First-principles data

r2SCAN meta-GGA predicts that BePo (P6$_3$mc) has a formation energy of -0.13 eV per atom.

r2SCAN meta-GGA gives Al$_5$GaV$_2$ (P4/mmm) a density ρ of 4.41 g/cm³, a decomposition energy (negative if stable) of 1 meV/atom, a cohesive energy per atom of 4.09 eV per atom and a DOS at E$_F$ of 0.15 per eV per atom.

r2SCAN+rVV10 gives Bi$_2$PbMg$_2$ (P$\bar{3}$m1) a shear modulus of 24 GPa and a modulus of elasticity in tension of 60 GPa.

DD-r2SCANH with spin-orbit coupling predicts that Sn$_2$BaNa$_6$O$_6$ (R$\bar{3}$) has an excess of the smallest direct bandgap over the fundamental bandgap at the DD-r2SCANH level of 0.20 eV.

r2SCAN meta-GGA predicts that GaNi$_8$Co$_7$ (P4/mmm) has a shear modulus of 79 GPa and a modulus of elasticity in tension of 209 GPa.

r2SCAN meta-GGA gives Zn$_3$CaO$_4$ (Pmn2$_1$) a bulk modulus B$_0$ of 123 GPa.

r2SCAN meta-GGA gives VCu$_4$O$_5$ (P1) a formation energy of -1.24 eV per atom.

r2SCAN meta-GGA predicts that GdAsO (Amm2) (remark: the magnetic order is undecided) has a magnetization M of 0.00 μB per atom.

r2SCAN meta-GGA predicts that body-centered tetragonal BN has a bulk modulus B$_0$ of 368 GPa. In experiments on BN (cubic, F-43m), the bulk modulus is 387 GPa.

r2SCAN's bands fitted to HSE06's (with spin-orbit coupling) predicts that GeS (R-3m) (temperature: 300, bands: hse06, carriers: holes, doping: 19) has a HSE06+SOC band gap of the bands used of 0.41 eV.

optB86b-vdW gives HfGeSi (Cmcm) a mean atomic volume of 17.0 Å³ per atom.

r2SCAN meta-GGA gives Ca4AgO5 (I4/m) a formation energy of -2.58 eV per atom.

r2SCAN+rVV10 predicts that BiTlSe$_2$ (R$\bar{3}$m) has a shear modulus of 23 GPa and a modulus of elasticity in tension of 58 GPa.

HSE06 hybrid DFT gives Li2CuTaSe4 (P-42m) a formation energy of -1.00 eV per atom.

r2SCAN+U predicts that MoLuO$_3$ (Pnma) has a shear modulus of 65 GPa and a modulus of elasticity in tension of 175 GPa.

r2SCAN+rVV10 predicts that Bi$_5$AgTe$_2$ (P$\bar{3}$m1) has a formation energy of -0.09 eV per atom.

r2SCAN meta-GGA gives Sn$_3$Zr$_5$B (P6$_3$/mcm) a mean atomic volume of 20.5 Å³ per atom.

DD-r2SCANH with spin-orbit coupling gives Cu2Al2Te3Se (Fmm2) a computed energy gap of 1.58 eV.

r2SCAN meta-GGA gives Li2CuGe (F-43m) a current spin polarization P (majority minus minority) of 0.00 %, a min. plasma freq. over all directions of 7.00 eV, a highest Drude plasma frequency along any direction of 7.00 eV, a ρλ of 9.9 10⁻¹⁶ Ω m², a best-axis ρλ product of 9.9 10⁻¹⁶ Ω m² and a ρ$_{0λ}$ along the worst transport axis of 9.9 10⁻¹⁶ Ω m².

AMSET without the carriers' screening of phonons (r2SCAN's bands fitted to HSE06's, with spin-orbit coupling) predicts that NiBi$_2$O$_4$ (P4/ncc) (temperature: 600, bands: hse06, carriers: holes, doping: 19) has a μ$_p$ at 600 K from AMSET of 2 cm2/V·s, a μ$_h$ (AMSET, 600 K, second-best axis) of 0.0 cm2/V·s, a POP share of the total hole scattering rate at 600 K (pure crystal) of 88 %, a polar optical phonon scattering rate of holes in the pure crystal at 600 K of 463.0 per ps, an AMSET-calculated mobility at 600 K for a hole concentration of 10¹⁹ cm⁻³ of 1 cm2/V·s and a p-type conductivity at p = 10¹⁹ cm⁻³ and 600 K (AMSET) of 2 S/cm.

r2SCAN+U predicts that a (1 1 0)-oriented surface of GaMn$_2$Na$_5$F$_{12}$ (P$\bar{1}$) has a specific surface energy of 0.52 J m⁻².

perturbation theory (r2SCAN) predicts that MgGa2SiAs4 (I-42m) has a clamped-ion permittivity ε$_∞$ used for AMSET transport calculations of 10.3.

r2SCAN meta-GGA predicts that Bi4In6Ga6O21 (Cm) has a formation energy of -1.66 eV per atom.

phonons alone in r2SCAN, at 300 K gives TiSc$_3$B$_8$ (Fmmm) an electron mean free path λ at 300 K (r2SCAN, with any SOC correction) of 13.5 nm and an intrinsic (phonon-limited) resistivity ρ at 300 K of 10.08 μΩ·cm.